Formula; Space group; System; Theory; Remark; Result
ZrS; P4/nmm; -; GFN1-xTB (tight binding); -; electronic DOS in a window of about ±0.4 eV centered on the Fermi energy 3.398 states/eV per atom
cubic Ba4Cu3O6Se; Im-3m; neutral copper vacancy, 28-site supercell; r2SCAN-L; doubtful: the average over energy may be far from the value at the Fermi level itself, and can even change the other way; electronic DOS in a window of about ±0.4 eV centered on the Fermi energy 0.402 states/eV per atom
tetragonal GeTaTi; I4/mmm; niobium atom occupying a tantalum lattice site, 1 out of 10; HSEsol; -; electronic DOS in a window of about ±0.4 eV centered on the Fermi energy 0.413 states/eV per atom
hexagonal As2Ca6Ni; P-62m; neutral arsenic vacancy, 27-site supercell; r2SCAN+rVV10; -; electronic DOS in a window of about ±0.4 eV centered on the Fermi energy 0.468 states/eV per atom
hexagonal BPt4Sr; P6/mmm; -; HSE12s; -; electronic DOS in a window of about ±0.4 eV centered on the Fermi energy 0.379 states/eV per atom
BaAuAl2Ge; I4mm; Sb substituting for Ge, 1 in 5; optB88-vdW; -; electronic DOS in a window of about ±0.4 eV centered on the Fermi energy 0.320 states/eV per atom
Sr4Ir3PtSi4; I-42m; -; optPBE-vdW; -; electronic DOS in a window of about ±0.4 eV centered on the Fermi energy 0.445 states/eV per atom
tetragonal Ga7PdY2; P-4m2; -; TM; -; electronic DOS in a window of about ±0.4 eV centered on the Fermi energy 0.313 states/eV per atom
monoclinic O3PtSTi; Cm; -; HSEsol; -; electronic DOS in a window of about ±0.4 eV centered on the Fermi energy 0.143 states/eV per atom
hexagonal Fe6Ge6Mn; P6/mmm; gallium atom occupying a germanium lattice site (site 1 of 3), with 5.56% gallium; r2SCAN; -; "electronic DOS in a window of about ±0.4 eV centered on the Fermi energy 0.430 states/eV per atom; spin polarization P close to the Fermi level -20.98 %; net magnetic moment of the simulation cell (spin only) 50.64 μ_B; largest local magnetic moment (spin contribution) 4.018 μ_B"
hexagonal Ag6BaSr2; P6/mmm; neutral silver self-interstitial, 27-site supercell; r2SCAN+D4; -; electronic DOS in a window of about ±0.4 eV centered on the Fermi energy 0.383 states/eV per atom
tetragonal CoGa10NiSc2; P4/mmm; neutral gallium vacancy (next to 7 Ga, 2 Ni and 2 Sc), 28-site supercell; r2SCAN; -; electronic DOS in a window of about ±0.4 eV centered on the Fermi energy 0.310 states/eV per atom
TaMo4N5; Amm2; -; HSE06; -; electronic DOS in a window of about ±0.4 eV centered on the Fermi energy 0.415 states/eV per atom
Ni8Sn2Sb; Immm; -; HSE06; -; electronic DOS in a window of about ±0.4 eV centered on the Fermi energy 0.442 states/eV per atom
trigonal Al2C; P-3m1; -; r2SCAN+rVV10; -; electronic DOS in a window of about ±0.4 eV centered on the Fermi energy 0.144 states/eV per atom
orthorhombic IrRhSr6; Amm2; neutral carbon interstitial, 24-site supercell; r2SCAN; -; electronic DOS in a window of about ±0.4 eV centered on the Fermi energy 0.643 states/eV per atom
orthorhombic MoSiTi; Pnma; -; vdW-DF2; -; electronic DOS in a window of about ±0.4 eV centered on the Fermi energy 0.544 states/eV per atom
hexagonal Mn3Nb2Pd; P6_3/mmc; lithium atom occupying a palladium lattice site, 1 out of 6; HISS; doubtful: the average over energy may be far from the value at the Fermi level itself, and can even change the other way; electronic DOS in a window of about ±0.4 eV centered on the Fermi energy 0.658 states/eV per atom
cubic AlMo2Ti; F-43m; gallium atom occupying an aluminum lattice site, 1 out of 16; r2SCAN+rVV10; -; electronic DOS in a window of about ±0.4 eV centered on the Fermi energy 0.856 states/eV per atom
Ti2WC2; R3m; Hf substituting for Ti (3-fold site), 1 in 14; BEEF-vdW; -; electronic DOS in a window of about ±0.4 eV centered on the Fermi energy 0.348 states/eV per atom
CaMgIn; P31m; neutral Ar interstitial, 27-atom cell; BEEF-vdW; -; electronic DOS in a window of about ±0.4 eV centered on the Fermi energy 0.510 states/eV per atom
TaSi4C5; P3m1; Bi substituting for Ta, 1 in 4; optB88-vdW; -; electronic DOS in a window of about ±0.4 eV centered on the Fermi energy 0.178 states/eV per atom
tetragonal InLa4Te3; I4/mmm; zinc atom occupying an indium lattice site, 1 out of 4; HSE06; -; electronic DOS in a window of about ±0.4 eV centered on the Fermi energy 0.379 states/eV per atom
TiMo3Se8; P-6m2; I substituting for Se (site 2 of 4), 1 in 24; r2SCAN+D3(BJ); -; electronic DOS in a window of about ±0.4 eV centered on the Fermi energy 0.298 states/eV per atom
monoclinic Au2BiIn; Pm; neutral indium vacancy, 24-site supercell; r2SCAN; -; electronic DOS in a window of about ±0.4 eV centered on the Fermi energy 0.400 states/eV per atom
tetragonal Ga2Ir3Zn; P4/mmm; nickel atom occupying a zinc lattice site, 1 out of 4; BEEF-vdW; -; "electronic DOS in a window of about ±0.4 eV centered on the Fermi energy 0.324 states/eV per atom; spin polarization P close to the Fermi level -14.47 %; net magnetic moment of the simulation cell (spin only) 1.147 μ_B; largest local magnetic moment (spin contribution) 0.671 μ_B"
Ba4As; Pm-3m; Ge substituting for As, 12.5% Ge; SCAN+rVV10; -; electronic DOS in a window of about ±0.4 eV centered on the Fermi energy 1.024 states/eV per atom
orthorhombic molybdenum diphosphide; Cmc2_1; silver atom occupying a molybdenum lattice site, with 25% silver; r2SCAN; -; electronic DOS in a window of about ±0.4 eV centered on the Fermi energy 0.306 states/eV per atom
tetragonal Ni3PtSi4Zr2; P-4m2; neutral nickel vacancy (4-fold site), 40-site supercell; HSE06; -; electronic DOS in a window of about ±0.4 eV centered on the Fermi energy 0.288 states/eV per atom
SSe3SnTa; -; sheet; WC; -; electronic DOS in a window of about ±0.4 eV centered on the Fermi energy 0.332 states/eV per atom
tetragonal Hf5ScSi4; P4/m; neutral silicon vacancy, 40-site supercell; r2SCAN+SOC; -; electronic DOS in a window of about ±0.4 eV centered on the Fermi energy 0.703 states/eV per atom
cubic Al4HfTa; F-43m; scandium atom occupying a hafnium lattice site, 1 out of 4; PBEsol; -; electronic DOS in a window of about ±0.4 eV centered on the Fermi energy 0.422 states/eV per atom